Formula  Symmetry  Functional  Remark  Energy of mixing from Ta2O5 and Nb2O5 in the Pbam structure [meV/atom]
NbTaO$_5$  Pmc2$_1$, orthorhombic  DFT-PBEsol  doubtful: it includes the strain energy of another functional's geometry  1.103
ordered Ta$_{1.5}$Nb$_{0.5}$O$_5$  Pm, monoclinic  DFT-PBE  -  0.828